Relaxed structures from a DFT study of interstitial Mn at the 90° Shockley partial in Si (Fd-3m)

They can include metastable forms and reference structures, such as a clean host or a free molecule. Learned potentials proposed many of the starting structures, and made any amorphous part.

The defect in the dipole's cell (MnSi576, net moment 3 μB), relaxed in r2SCAN:
577
Lattice="18.8602 -18.9094 0.0129 21.0645 18.9094 -0.0214 0 0 15.3992" pbc="T T T"
Si 19.639 -16.15 0.02
Si 21.827 -15.349 0.02
Si 15.072 -12.994 0.016
Si 21.737 -12.992 0.014
Si 17.293 -12.202 0.017
Si 23.922 -12.164 0.012
Si 10.552 -9.858 0.018
Si 17.262 -9.837 0.013
Si 23.897 -9.823 0.007
Si 19.488 -9.054 0.011
Si 19.519 -6.694 0.01
Si 8.259 -5.883 0.011
Si 15.072 -5.895 0.005
Si 21.747 -5.906 0.006
Si 28.337 -5.942 0.017
Si 28.383 -3.6 0.021
Si 15.171 -3.529 0.004
Si 21.852 -3.548 0.005
Si 3.677 -2.757 0.021
Si 17.445 -2.756 0.003
Si 17.744 -0.407 0.012
Si 1.079 0.396 0.032
Si 20.265 2.747 0.005
Si 34.018 2.711 0.017
Si 7.34 2.79 0.002
Si 13.746 2.894 0.016
Si 22.515 3.543 0.005
Si 15.955 3.604 0.006
Si 36.226 3.552 0.005
Si 16.016 5.939 0.008
Si 22.618 5.902 0.003
Si 29.363 5.877 0.025
Si 18.227 6.71 0.002
Si 24.863 6.676 0.007
Si 31.623 6.651 0.006
Si 24.893 9.044 0.003
Si 11.642 9.061 -0.012
Si 18.247 9.057 0.004
Si 13.848 9.824 0.022
Si 20.455 9.849 -0.002
Si 27.128 9.829 0.014
Si 20.42 12.205 -0.004
Si 27.102 12.205 0.002
Si 16.017 12.942 -0.009
Si 22.629 12.995 -0.005
Si 22.534 15.354 -0.006
Si 18.099 16.134 -0.008
Si 30.593 -2.873 0.145
Si 3.346 -0.398 0.082
Si 7.629 0.427 0.072
Mn 29.268 1.062 0.11
Si 29.344 3.498 0.093
Si 13.824 12.156 0.052
Si 13.351 0.612 0.262
Si 31.109 -0.632 0.653
Si 11.137 0.615 1.254
Si 33.314 -0.581 1.686
Si 11.721 -3.423 1.806
Si 10.579 2.866 1.759
Si 16.323 -16.145 1.944
Si 18.524 -15.345 1.946
Si 18.422 -12.989 1.94
Si 25.024 -12.961 1.923
Si 13.909 -12.24 1.942
Si 20.629 -12.2 1.937
Si 13.901 -9.852 1.932
Si 20.596 -9.845 1.933
Si 27.186 -9.821 1.905
Si 16.139 -9.056 1.94
Si 29.404 -9.097 1.924
Si 9.433 -9.038 1.946
Si 22.803 -9.048 1.933
Si 29.398 -6.777 1.931
Si 16.171 -6.681 1.941
Si 22.83 -6.7 1.93
Si 9.436 -6.634 1.931
Si 18.418 -5.905 1.937
Si 25.043 -5.921 1.922
Si 11.688 -5.822 1.87
Si 25.133 -3.573 1.923
Si 4.832 -3.534 1.949
Si 18.523 -3.542 1.939
Si 33.737 -2.877 1.927
Si 20.775 -2.751 1.928
Si 27.344 -2.805 1.94
Si 14.059 -2.701 1.908
Si 27.613 -0.463 1.896
Si 21.057 -0.4 1.91
Si 23.333 0.393 1.864
Si 37.708 0.404 1.917
Si 23.627 2.743 1.919
Si 4.075 2.76 1.935
Si 16.97 2.755 1.935
Si 32.769 3.414 1.937
Si 19.196 3.546 1.931
Si 25.917 3.497 1.929
Si 6.226 3.606 1.905
Si 12.713 3.729 1.92
Si 32.74 5.817 1.928
Si 19.298 5.901 1.928
Si 25.988 5.872 1.926
Si 12.735 6.036 1.929
Si 14.95 6.738 1.933
Si 21.522 6.697 1.927
Si 8.342 6.766 1.861
Si 28.268 9.035 1.94
Si 14.953 9.065 1.942
Si 21.555 9.057 1.926
Si 17.152 9.847 1.928
Si 23.78 9.846 1.926
Si 17.116 12.19 1.927
Si 23.754 12.211 1.924
Si 19.307 12.989 1.922
Si 25.978 13.009 1.927
Si 19.208 15.34 1.916
Si 21.394 16.143 1.917
Si 21.079 18.502 1.928
Si 31.591 -6.014 2.016
Si 7.056 -2.706 1.957
Si 14.532 -0.373 2.009
Si 4.477 0.413 2.002
Si 16.751 0.4 1.959
Si 30.466 2.656 2.03
Si 28.247 6.636 1.972
Si 31.572 -3.69 2.081
Si 6.79 -0.34 2.107
Si 29.82 0.344 2.376
Si 11.235 -0.342 3.463
Si 34.262 0.349 3.69
Si 9.468 3.682 3.695
Si 26.088 -9.073 3.838
Si 12.779 -9.029 3.848
Si 26.09 -6.746 3.848
Si 12.794 -6.63 3.826
Si 21.852 -3.55 3.85
Si 24.079 -2.761 3.844
Si 10.66 -2.648 3.754
Si 24.308 -0.406 3.822
Si 36.57 -0.413 3.79
Si 1.1 0.404 3.849
Si 26.527 0.372 3.774
Si 34 2.712 3.839
Si 13.687 2.782 3.826
Si 22.525 3.54 3.844
Si 36.221 3.535 3.844
Si 22.629 5.905 3.847
Si 9.45 6.006 3.763
Si 24.875 6.687 3.847
Si 18.237 9.038 3.849
Si 24.909 9.062 3.847
Si 20.412 12.194 3.847
Si 27.145 12.255 3.847
Si 22.619 12.985 3.846
Si 22.517 15.342 3.841
Si 18.104 16.148 3.838
Si 19.646 -16.146 3.872
Si 21.832 -15.343 3.872
Si 15.07 -13.008 3.862
Si 21.734 -12.993 3.863
Si 17.292 -12.212 3.864
Si 23.926 -12.196 3.857
Si 10.55 -9.869 3.865
Si 23.889 -9.854 3.855
Si 17.265 -9.847 3.86
Si 19.489 -9.06 3.858
Si 19.523 -6.7 3.856
Si 28.304 -6.04 3.851
Si 15.056 -5.869 3.864
Si 21.747 -5.906 3.854
Si 8.322 -5.802 3.865
Si 28.322 -3.732 3.855
Si 34.811 -3.604 3.874
Si 15.13 -3.492 3.869
Si 8.31 -3.387 3.855
Si 3.653 -2.766 3.865
Si 17.425 -2.743 3.865
Si 3.332 -0.406 3.872
Si 17.729 -0.394 3.919
Si 13.433 0.425 3.901
Si 20.002 0.396 3.868
Si 20.275 2.748 3.853
Si 27.003 2.697 3.875
Si 7.294 2.891 3.857
Si 15.904 3.552 3.855
Si 29.365 5.812 3.913
Si 15.994 5.904 3.856
Si 31.613 6.637 3.857
Si 18.209 6.687 3.851
Si 11.642 6.771 3.85
Si 11.638 9.091 3.856
Si 13.856 9.814 3.874
Si 20.445 9.838 3.851
Si 27.149 9.863 3.857
Si 13.84 12.137 3.904
Si 16.016 12.961 3.858
Si 30.458 -2.874 4.01
Si 29.343 3.407 3.961
Si 7.702 0.601 4.124
Si 29.893 -0.635 4.561
Si 9.907 0.606 5.124
Si 27.682 -0.615 5.537
Si 10.445 2.85 5.627
Si 11.711 -3.433 5.739
Si 33.423 -0.429 5.715
Si 37.698 0.398 5.712
Si 8.356 6.746 5.713
Si 21.102 18.51 5.748
Si 16.305 -16.153 5.794
Si 18.512 -15.356 5.798
Si 18.415 -12.997 5.793
Si 25.022 -12.946 5.796
Si 13.942 -12.205 5.786
Si 20.623 -12.209 5.79
Si 20.587 -9.853 5.787
Si 13.916 -9.83 5.772
Si 27.194 -9.831 5.758
Si 22.795 -9.062 5.779
Si 29.399 -9.066 5.791
Si 9.43 -9.046 5.791
Si 16.151 -9.047 5.783
Si 16.182 -6.68 5.778
Si 22.816 -6.716 5.781
Si 29.395 -6.744 5.798
Si 9.434 -6.645 5.787
Si 31.599 -6.002 5.836
Si 18.426 -5.906 5.78
Si 25.026 -5.947 5.774
Si 11.682 -5.83 5.764
Si 4.816 -3.551 5.781
Si 25.086 -3.612 5.776
Si 18.535 -3.547 5.778
Si 27.294 -2.9 5.765
Si 20.785 -2.752 5.777
Si 33.702 -2.793 5.781
Si 7.026 -2.709 5.772
Si 14.02 -2.695 5.818
Si 21.068 -0.403 5.787
Si 4.315 0.407 5.825
Si 16.595 0.406 5.844
Si 23.307 0.402 5.767
Si 16.956 2.749 5.783
Si 4.078 2.772 5.785
Si 23.606 2.752 5.776
Si 19.191 3.538 5.775
Si 25.883 3.525 5.776
Si 32.86 3.51 5.79
Si 6.235 3.628 5.801
Si 12.659 3.582 5.753
Si 12.703 5.928 5.761
Si 19.296 5.898 5.775
Si 25.976 5.892 5.777
Si 32.786 5.883 5.779
Si 14.916 6.692 5.781
Si 21.523 6.689 5.772
Si 28.233 6.662 5.804
Si 14.938 9.031 5.794
Si 21.554 9.049 5.773
Si 28.26 9.049 5.785
Si 17.143 9.817 5.774
Si 23.779 9.836 5.773
Si 17.119 12.16 5.769
Si 23.748 12.201 5.769
Si 19.304 12.988 5.77
Si 25.97 12.995 5.771
Si 19.213 15.345 5.765
Si 21.401 16.147 5.767
Si 31.576 -3.679 5.884
Si 6.524 -0.374 5.885
Si 14.27 -0.334 5.946
Si 30.637 2.678 5.884
Si 31.242 0.372 6.165
Si 9.813 -0.374 7.31
Si 26.761 0.334 7.546
Si 10.408 -2.681 7.597
Si 24.446 -0.411 7.639
Si 34.513 0.371 7.612
Si 9.465 3.674 7.587
Si 9.442 5.996 7.64
Si 19.641 -16.15 7.724
Si 21.829 -15.349 7.722
Si 15.072 -12.996 7.717
Si 21.738 -12.992 7.715
Si 17.293 -12.202 7.718
Si 23.923 -12.163 7.712
Si 10.55 -9.863 7.718
Si 17.262 -9.837 7.713
Si 23.898 -9.822 7.708
Si 12.786 -9.051 7.699
Si 19.488 -9.053 7.711
Si 26.106 -9.041 7.684
Si 12.815 -6.666 7.676
Si 19.52 -6.692 7.711
Si 26.126 -6.701 7.698
Si 8.259 -5.883 7.71
Si 15.072 -5.896 7.705
Si 21.747 -5.903 7.707
Si 28.338 -5.934 7.719
Si 28.382 -3.59 7.725
Si 34.807 -3.634 7.681
Si 8.184 -3.51 7.699
Si 15.171 -3.529 7.704
Si 21.853 -3.544 7.707
Si 3.677 -2.757 7.721
Si 17.445 -2.756 7.704
Si 24.087 -2.754 7.698
Si 17.745 -0.407 7.712
Si 36.722 -0.41 7.668
Si 1.078 0.396 7.736
Si 19.985 0.397 7.694
Si 20.263 2.747 7.703
Si 27.025 2.694 7.666
Si 34.015 2.707 7.719
Si 7.34 2.79 7.702
Si 13.745 2.893 7.715
Si 29.333 3.435 7.741
Si 22.513 3.542 7.701
Si 36.225 3.549 7.708
Si 15.955 3.604 7.705
Si 29.362 5.831 7.718
Si 16.016 5.939 7.707
Si 22.619 5.902 7.701
Si 31.609 6.645 7.701
Si 11.646 6.739 7.681
Si 18.226 6.71 7.701
Si 24.863 6.678 7.704
Si 24.893 9.045 7.702
Si 11.642 9.062 7.688
Si 18.247 9.057 7.702
Si 13.85 9.819 7.718
Si 20.455 9.85 7.698
Si 27.128 9.828 7.712
Si 13.828 12.151 7.746
Si 20.42 12.205 7.696
Si 27.102 12.204 7.701
Si 16.019 12.94 7.686
Si 22.628 12.996 7.696
Si 22.533 15.354 7.694
Si 18.103 16.135 7.688
Si 30.596 -2.86 7.844
Si 3.344 -0.398 7.785
Si 7.629 0.427 7.773
Si 13.352 0.611 7.962
Si 31.141 -0.617 8.336
Si 11.137 0.615 8.953
Si 33.331 -0.609 9.369
Si 11.72 -3.424 9.506
Si 10.58 2.866 9.459
Si 16.317 -16.147 9.648
Si 18.52 -15.346 9.648
Si 18.421 -12.99 9.641
Si 25.024 -12.961 9.623
Si 13.896 -12.254 9.64
Si 20.629 -12.199 9.638
Si 13.893 -9.862 9.631
Si 20.597 -9.843 9.633
Si 27.186 -9.822 9.605
Si 16.133 -9.062 9.64
Si 29.403 -9.097 9.624
Si 9.431 -9.041 9.644
Si 22.805 -9.044 9.634
Si 29.398 -6.777 9.631
Si 16.168 -6.686 9.641
Si 22.834 -6.694 9.631
Si 9.435 -6.636 9.631
Si 18.415 -5.908 9.637
Si 25.049 -5.911 9.623
Si 11.687 -5.823 9.569
Si 25.141 -3.559 9.624
Si 4.831 -3.535 9.649
Si 18.521 -3.544 9.64
Si 33.748 -2.898 9.624
Si 20.773 -2.752 9.63
Si 14.059 -2.701 9.608
Si 21.052 -0.401 9.615
Si 27.605 -0.429 9.582
Si 23.324 0.39 9.567
Si 37.697 0.401 9.624
Si 23.62 2.74 9.616
Si 4.076 2.76 9.636
Si 16.969 2.755 9.634
Si 32.731 3.387 9.634
Si 19.195 3.546 9.63
Si 25.911 3.493 9.61
Si 6.227 3.606 9.606
Si 12.713 3.729 9.62
Si 32.721 5.802 9.623
Si 19.298 5.901 9.627
Si 25.987 5.869 9.62
Si 12.735 6.036 9.628
Si 14.951 6.737 9.632
Si 21.522 6.697 9.626
Si 8.342 6.765 9.561
Si 28.266 9.031 9.636
Si 14.954 9.064 9.641
Si 21.555 9.057 9.625
Si 17.152 9.847 9.627
Si 23.78 9.845 9.625
Si 17.115 12.19 9.626
Si 23.754 12.21 9.624
Si 19.307 12.989 9.622
Si 25.977 13.008 9.626
Si 19.207 15.34 9.615
Si 21.392 16.143 9.617
Si 21.072 18.502 9.632
Si 31.595 -6.027 9.708
Si 27.357 -2.787 9.652
Si 7.056 -2.706 9.657
Si 14.533 -0.373 9.709
Si 4.477 0.413 9.704
Si 16.752 0.4 9.66
Si 30.382 2.651 9.726
Si 28.248 6.631 9.655
Si 31.582 -3.707 9.766
Si 6.79 -0.34 9.808
Si 29.806 0.344 9.966
Si 11.236 -0.342 11.162
Si 34.224 0.33 11.399
Si 9.469 3.681 11.394
Si 26.089 -9.072 11.537
Si 12.776 -9.032 11.548
Si 26.093 -6.744 11.547
Si 12.793 -6.631 11.525
Si 24.08 -2.76 11.546
Si 10.659 -2.648 11.453
Si 24.311 -0.407 11.524
Si 36.547 -0.419 11.496
Si 26.531 0.371 11.49
Si 33.969 2.699 11.54
Si 13.687 2.782 11.526
Si 22.523 3.54 11.542
Si 36.198 3.528 11.543
Si 22.628 5.904 11.546
Si 9.45 6.005 11.463
Si 24.875 6.682 11.544
Si 11.643 6.771 11.55
Si 18.236 9.039 11.549
Si 24.91 9.059 11.546
Si 20.411 12.194 11.548
Si 27.145 12.254 11.546
Si 22.618 12.985 11.546
Si 22.515 15.341 11.542
Si 18.103 16.146 11.54
Si 19.646 -16.147 11.571
Si 21.832 -15.343 11.571
Si 15.06 -13.014 11.561
Si 21.734 -12.993 11.563
Si 17.285 -12.216 11.563
Si 23.926 -12.196 11.557
Si 10.547 -9.871 11.564
Si 17.261 -9.851 11.56
Si 23.89 -9.853 11.554
Si 19.487 -9.062 11.558
Si 19.522 -6.702 11.556
Si 28.305 -6.037 11.552
Si 15.055 -5.87 11.564
Si 21.747 -5.906 11.554
Si 8.322 -5.803 11.564
Si 28.33 -3.728 11.561
Si 21.853 -3.551 11.55
Si 34.813 -3.612 11.579
Si 15.129 -3.493 11.569
Si 8.31 -3.388 11.554
Si 3.652 -2.767 11.565
Si 17.423 -2.743 11.565
Si 3.33 -0.407 11.573
Si 17.728 -0.394 11.621
Si 1.097 0.404 11.551
Si 13.433 0.425 11.6
Si 20 0.395 11.572
Si 20.273 2.747 11.552
Si 26.983 2.699 11.566
Si 7.296 2.891 11.557
Si 15.904 3.553 11.555
Si 29.355 5.823 11.608
Si 15.994 5.905 11.557
Si 31.607 6.634 11.556
Si 18.209 6.688 11.551
Si 11.638 9.09 11.555
Si 13.856 9.812 11.574
Si 20.444 9.838 11.55
Si 27.149 9.861 11.553
Si 13.84 12.133 11.603
Si 16.016 12.955 11.56
Si 30.477 -2.895 11.693
Si 29.309 3.424 11.672
Si 7.703 0.601 11.824
Si 29.934 -0.64 12.138
Si 9.908 0.606 12.824
Si 27.765 -0.589 13.224
Si 10.446 2.85 13.327
Si 11.711 -3.433 13.439
Si 33.397 -0.439 13.45
Si 37.684 0.394 13.412
Si 8.356 6.745 13.412
Si 21.094 18.509 13.447
Si 16.298 -16.155 13.489
Si 18.506 -15.357 13.493
Si 18.413 -12.998 13.491
Si 25.023 -12.947 13.495
Si 13.933 -12.214 13.486
Si 20.622 -12.208 13.488
Si 20.589 -9.852 13.485
Si 13.912 -9.836 13.471
Si 27.194 -9.832 13.457
Si 16.148 -9.051 13.482
Si 22.797 -9.059 13.478
Si 29.399 -9.069 13.49
Si 9.431 -9.046 13.489
Si 16.18 -6.683 13.477
Si 22.821 -6.711 13.48
Si 29.395 -6.747 13.496
Si 9.434 -6.644 13.486
Si 31.6 -6.006 13.535
Si 18.425 -5.908 13.48
Si 25.033 -5.939 13.472
Si 11.682 -5.83 13.463
Si 4.816 -3.552 13.481
Si 25.105 -3.601 13.473
Si 18.533 -3.549 13.477
Si 27.313 -2.872 13.469
Si 20.784 -2.754 13.476
Si 33.703 -2.798 13.487
Si 7.026 -2.709 13.471
Si 14.02 -2.695 13.517
Si 21.072 -0.405 13.49
Si 4.317 0.407 13.523
Si 16.593 0.407 13.544
Si 23.314 0.402 13.467
Si 16.957 2.749 13.483
Si 4.078 2.771 13.483
Si 23.602 2.753 13.476
Si 19.192 3.539 13.475
Si 25.873 3.521 13.468
Si 32.828 3.488 13.501
Si 6.236 3.628 13.5
Si 12.66 3.583 13.453
Si 12.703 5.928 13.46
Si 19.296 5.898 13.475
Si 25.972 5.889 13.48
Si 32.774 5.869 13.477
Si 14.916 6.694 13.482
Si 21.524 6.688 13.472
Si 28.224 6.668 13.498
Si 14.936 9.033 13.496
Si 21.555 9.049 13.472
Si 28.258 9.054 13.485
Si 17.143 9.817 13.475
Si 23.78 9.834 13.472
Si 17.117 12.16 13.473
Si 23.749 12.199 13.468
Si 19.302 12.988 13.471
Si 25.97 12.993 13.47
Si 19.21 15.345 13.467
Si 21.399 16.146 13.468
Si 31.578 -3.684 13.582
Si 6.526 -0.375 13.584
Si 14.269 -0.334 13.646
Si 30.584 2.662 13.592
Si 31.17 0.345 13.825
Si 9.814 -0.374 15.009
Si 26.775 0.352 15.25
Si 10.408 -2.681 15.296
Si 24.455 -0.421 15.338
Si 34.501 0.377 15.324
Si 9.465 3.674 15.286
Si 9.442 5.997 15.34
Si 12.788 -9.049 15.398
Si 26.105 -9.043 15.382
Si 12.816 -6.664 15.374
Si 26.125 -6.705 15.397
Si 34.802 -3.632 15.39
Si 8.185 -3.51 15.398
Si 24.088 -2.764 15.395
Si 36.712 -0.412 15.372
Si 19.985 0.397 15.393
Si 27.003 2.717 15.373
Si 11.646 6.739 15.381
